DFT results

* trigonal Ag2ZnSiSe4 (P-3m1): PBE+D3(BJ) formation enthalpy -0.08 eV per atom
* double perovskite La2CrFeO6 (R-3): PBE (remark: not the ground state) formation enthalpy -2.58 eV per atom